Q: What does HSE06 hybrid DFT give for Rb2PdSSe [Imm2]?
A: The calculated band gap is 2.07 eV.

Q: What does mBJ give for Mo2 S2 Se4 W1 [Cm] (uniaxial [010] strain of -1.2%)?
A: The calculated smallest direct gap is 1.493 eV.

Q: What does HSE06 hybrid DFT give for Nb1 O8 V1 Y2 [I-4]?
A: The calculated band gap is 4.48 eV.

Task: estimate the LC-ωPBE result for CsRbPdCl4 [Pmmm].
Answer: calculated band gap 8.93 eV